Simulation summary

We ran LDA (VWN) on GdHf2Ge2 (space group I4/mmm) and found that its density of states within about 0.2 eV of the Fermi level is 0.941 states/eV per atom, its spin polarisation near the Fermi level is -7.25 % and its largest spin moment on one atom is 6.915 μB.

When AlPb2TaO6 (space group Amm2) (on the lattice of ScPb2TaO6) is calculated with HSE06, the theoretical smallest direct gap is 3.837 eV.

When orthorhombic KMgMnF₆ (space group Imma, #74) is calculated with PBE+U, the lattice constant a is 7.189 Å, the lattice constant b is 7.717 Å and the lattice constant c is 10.07 Å.

When rhombohedral Ti₄VCN₄ (space group R3m, #160) is calculated with PBE, the density of states within about 0.2 eV of the Fermi level is 0.468 states/eV per atom.

When monoclinic CuMgS₂ (space group C2/m, #12) is calculated with PET-OMAD-S (machine-learned potential), the shear modulus (Hill average) is 28.00 GPa, the Young's modulus (Hill average) is 73.22 GPa, the Poisson's ratio (Hill average) is 0.307, the longitudinal speed of sound in a polycrystal is 5.217 km/s, the transverse speed of sound in a polycrystal is 2.750 km/s and the elastic Debye temperature is 355.7 K.

When monoclinic ordered Sn₁.₅Ge₀.₅SiN₄ (space group Pm, #6) is calculated with PBEsol (remark: doubtful), the hole mass (harmonic mean over directions) is 1.572 m_e.

We ran PET-OMat-S (machine-learned potential) on tetragonal ordered Cd₀.₅Zn₀.₅Te (space group P4̄m2, #115) ((110) plane strained biaxially by -1.2%) and found that its energy relative to the unstrained cell is 1.414 meV/atom and its mean in-plane stress, positive in tension is -0.580 GPa.

We ran PET-OMat-S (machine-learned potential) on Ti2CoNiGe2 (space group Pmn21) and found that its energy of formation is -0.64 eV per atom.

As measured, unstrained In0.5Ga0.5P (alloy, F-43m) has a band gap of 1.92 eV (298 K, totally disordered alloy, near 1:1 Ga:In). When trigonal ordered In₀.₅Ga₀.₅P (space group P3m1, #156) ((101̄0) plane strained biaxially by -1.5%) is calculated with HSE06@PBE, the theoretical band gap is 1.31 eV.

We ran PBE+SOC on a two-dimensional (2D) nanosheet of MoO₃ (biaxial in-plane strain ε = +1.5%) (remark: doubtful: the result may have an error that comes from the set-up or the analysis) and found that its mean electron mass is 0.80 electron masses.

When LiNaClBr (space group R3m) (+1.5% biaxial strain in the (0001) plane) is calculated with PBE, the strain normal to the (0001) plane is -0.942 %.

We ran PBEsol on GeBiSbTe4 (space group I-4m2) and found that its density is 6.893 g/cm³, its mean distance to the nearest neighbour is 2.990 Å, its lattice constant a is 6.078 Å, its lattice constant c is 11.92 Å and its mean distance from the Te site to its first shell of neighbours is 3.035 Å.

We ran LAK on rhombohedral ordered Ge₀.₃₇₅Si₀.₆₂₅ (space group R3m, #160) and found that its theoretical smallest direct gap is 1.727 eV.

When hexagonal AlCo₃ (space group P6̄m2, #187) (20 GPa) is calculated with PBEsol, the net moment is 0.00 μB per atom.

When a two-dimensional (2D) nanosheet of VTe₂ is calculated with revPBE, the net moment is 0.33 μB per atom.

When monoclinic ordered Ta₀.₅Nb₀.₅AsSb₀.₂₅P₀.₇₅ (space group Cm, #8) is calculated with PBEsol, the lattice constant a is 9.268 Å, the lattice constant b is 3.350 Å, the lattice constant c is 13.65 Å, the density is 8.391 g/cm³, the mean distance to the nearest neighbour is 2.569 Å and the β of the conventional cell is 97.50 °.